Within r2SCAN on a learned potential's geometries, an added oxygen atom in amorphous Ru<sub>80</sub>P<sub>20</sub> (average over simulation cells) (remark: a learned potential made the glass; too high, as those sites weren't relaxed in DFT) is found to have a median of E<sub>site</sub> − E<sub>min</sub> over the other sites of 1.40 eV.
an added fluorine atom in amorphous Cu<sub>50</sub>Ta<sub>50</sub> (average over simulation cells) was studied in r2SCAN on a learned potential's geometries (remark: a learned potential made the glass; too high, as those sites weren't relaxed in DFT), where its median of E<sub>site</sub> − E<sub>min</sub> over the other sites equals 1.29 eV.